Simulation summary

Formula  Symmetry  Theory  Calculated energy band gap [eV]
Ge₂HfTiO₆  R3m  GGA-PBEsol  2.40